Calculated properties

Compound  Space group  Theory  Remark  Formation energy [eV per atom]
InAlPt₆  Fm3̄m  PBEsol  -  -0.52
CrTiP  P6̄2m  rSCAN  doubtful: it includes the strain energy of another functional's geometry  -0.96
In₃AlCu₂Au₂Te₈  C2  LDA  doubtful: it includes the strain energy of another functional's geometry  -0.12
SrLa2Ir6Si6  Fmmm  r2SCAN  -  -1.08
Co₃IrRu  Imm2  BEEF-vdW  doubtful: it includes the strain energy of another functional's geometry  0.15
NdP  Fm3̄m  PBEsol  -  -1.47
ReVMo₂S₈  Imm2  r²SCAN+D3(BJ)  -  -1.03
Bi₂Cd₃ZnNa₂K₂Sb₂  Cm  LDA  doubtful: it includes the strain energy of another functional's geometry  -0.27